Calculated properties

With r2SCAN0, we obtain for cubic K2SiF6 [Fm-3m, no. 225] a net spin moment of 0.00 μB/atom. With r2SCAN+D4, we obtain for Cl2O4 [P21] a net spin moment of 0.00 μB/atom. Calculations on cubic TaIrSi [F-43m, no. 216] with DFT (PBE) yield a net spin moment of 0.00 μB/atom. Calculations on monoclinic RbMn2AlO6 [P2/m, no. 10] with r2SCAN+rVV10 (remark: the magnetic order is undecided) yield a net spin moment of 0.60 μB/atom. Calculations on tetragonal KZnN [P4/nmm, no. 129] with r2SCAN+rVV10 yield a net spin moment of 0.00 μB/atom. Calculations on orthorhombic PtZnIn2 [Cmcm, no. 63] with r2SCAN meta-GGA yield a net spin moment of 0.00 μB/atom. Calculations on tetragonal SiO2 [I4/mcm, no. 140] with r2SCAN0 yield a net spin moment of 0.00 μB/atom. With r2SCAN meta-GGA, we obtain for tetragonal ThGe2 [I4_1/amd, no. 141] a net spin moment of 0.00 μB/atom. With HSE06 hybrid DFT, we obtain for monoclinic Be2BrCl3 [Pc, no. 7] a net spin moment of 0.00 μB/atom. Calculations on cubic Cs2NiSnBr6 [Fm-3m, no. 225] with r2SCAN+rVV10 yield a net spin moment of 0.00 μB/atom. Calculations on Li2Pd3As2O12 [P2/m] with r2SCAN meta-GGA yield a net spin moment of 0.00 μB/atom. Calculations on monoclinic BiAlCl6 [P2_1, no. 4] with r2SCAN+rVV10 yield a net spin moment of 0.00 μB/atom.